{"compound": "fcc titanium", "measured": "Ti (phase not stated): Debye temperature = 420 K (calorimetric, from low-temperature heat capacity)", "method": "PET-OMat-S (machine-learned potential)", "Debye temperature from elastic wave velocities [K]": 356.8}